With LDA, we obtain for CdBe3S3Se (Pmm2) (-1.5% uniaxial strain along [100]) an elastic strain energy of 1.490 meV per atom and a σ$_{uniaxial}$ (tensile > 0) of -1.935 GPa.